DFT results

Formula & Case & Theory & Remark & d_O-Ir [Å] & Substrate–adsorbate bond distance d(O–C) [Å] & Substrate–adsorbate bond distance d(O–Al) [Å] \\
\hline
Ir(111), with a quarter layer of O in fcc hollows (2×2) & surface O atom (bonded to Ir, and to C and Al of the adsorbate; 0.9 Å above the adsorbate-free surface's top heavy atom) beside reacted AlEt3 (split into C4H10Al (on Ir and O) and C2H5 (on O)), coverage 0.98 per nm² & r²SCAN+rVV10 & other products may be lower & 2.15 & 1.43 & 1.79 \\